First-principles data

Formula, Symmetry, System, experiment, Functional, Remark, Result
Ni2In-type CaH2, -, P63/mmc symmetry prior to optimization, -, LDA, -, median of the energy distribution of optical transitions 4.845 eV
SrMoS3, Pm-3m, at 1.5 GPa, -, r²SCAN+SOC, -, average DOS within approximately ±0.2 eV of the Fermi level 0.493 states/eV per atom
Hg3Sn3Se4Te2, C2/m, -, -, HSE06, doubtful: it includes the strain energy of another functional's geometry, ΔE_f -0.20 eV per atom
NbW2Mo8, C2/m, under biaxial strain of -2.4% in the (010) plane, -, r2SCAN, -, unit cell dimension a 9.770 Å; lattice constant b 3.219 Å; cell length c 11.15 Å; ρ_calc 12.06 g/cc; average nearest-neighbour interatomic distance 2.700 Å; min. Nb–1NN distance 2.727 Å
Cd3ZnSSe3, P3m1, -, -, r2SCAN, -, average volume per atom 26.5 A^3/atom
In2SnSe, Pmn21, -, -, r2SCAN, -, average DOS within approximately ±0.2 eV of the Fermi level 0.096 states/eV per atom
HfZr2TiTe8, P2/m, P = 8 GPa, -, r²SCAN+D3(BJ), -, average DOS within approximately ±0.4 eV of the Fermi level 0.318 states/eV per atom
HfCo4Ge6, I-42m, -0.5% strain applied along the [110] axis, -, PBEsol, -, average DOS within approximately ±0.4 eV of the Fermi level 0.525 states/eV per atom; strain energy 0.125 meV per atom; uniaxial stress (tension positive) -0.478 GPa
SiSe, Cmc21, -, -, BEEF-vdW, -, ΔE_f -0.28 eV per atom
Ba2Mg4GaSn3, P-4m2, +1.5% strain applied along the [001] axis, -, r2SCAN, -, unit cell dimension a 4.804 Å; cell length c 12.38 Å; ρ_calc 4.638 g/cc; average nearest-neighbour interatomic distance 3.054 Å; min. Ga–1NN distance 2.888 Å; maximum first-shell Ga–neighbour separation r_max 2.888 Å
PdSiS2Te, C2/m, -, -, OFR2, -, electron effective mass m* 0.41 mₑ
ScSCl, Pmmn, -, -, HSE06+D3, -, computed band gap 3.17 eV
ReMoPBi3, Cm, -, -, MACE-MPA-0 (machine-learned potential), without LO-TO splitting, highest Γ-point phonon frequency 268 cm⁻¹
Au5Al, P4/mmm, "(001) in-plane biaxial strain of +1.6%, no out-of-plane cell relaxation", -, r2SCAN, -, average nearest-neighbour interatomic distance 2.761 Å; min. Au–1NN distance 2.694 Å; maximum first-shell Au–neighbour separation r_max 3.540 Å
Ti3Nb3Ge2Si, P-62m, -, -, SevenNet-0 (machine-learned potential), -, average volume per atom 16.6 A^3/atom
WMo3S4Se2Te2, P3m1, -, -, HSE06+D3(BJ), -, computed band gap 0.00 eV
Hf2SnTe6, C2/m, -, -, rVV10, -, average DOS within approximately ±0.2 eV of the Fermi level 0.467 states/eV per atom; Hill-averaged shear modulus G_H 10.26 GPa; modulus of elasticity (Hill average) 27.52 GPa; VRH Poisson's ratio 0.341
MoSn2S5Se, P3m1, -, -, vdW-DF3-opt2, -, average volume per atom 21.5 A^3/atom
MgSc2SiO6, R-3, -, -, r2SCAN, -, "second-order elastic constant C33 267.6 GPa; second-order elastic constant C44 85.07 GPa; VRH Poisson's ratio 0.242; polycrystalline P-wave velocity 8.481 km/s; speed of sound (shear waves, polycrystal) 4.945 km/s; Debye temperature Θ_D from the average sound velocity 762.1 K"
Na6Fe2O5, Cm, -, -, HSE06, -, magnetic moment per atom 0.00 μB/atom
C16H22Br6F2N2Si, P-1, -, -, rVV10, -, electron effective mass m* 2.16 mₑ
Ta2Co8NiGa, P3m1, -, -, PBEsol, -, average DOS within approximately ±0.4 eV of the Fermi level 1.342 states/eV per atom; spin polarization near E_F -14.70 %; highest spin magnetic moment among all atomic sites 1.265 μB
Rb3NaAu2Sb2, Pm, constrained to the K3NaAu2Sb2 lattice, -, PBEsol, -, "Hill-averaged shear modulus G_H 9.35 GPa; modulus of elasticity (Hill average) 25.26 GPa; VRH Poisson's ratio 0.350; polycrystalline P-wave velocity 2.571 km/s; speed of sound (shear waves, polycrystal) 1.234 km/s"
InAlN2, C2/m, -, "Al0.5In0.5N (alloy, wurtzite, P63mc): optical gap 2.56 eV (film, sputtered on sapphire, degenerate n-type 10^20-10^21 cm-3, Burstein-Moss shifted)", r2SCAN, -, computed band gap 2.12 eV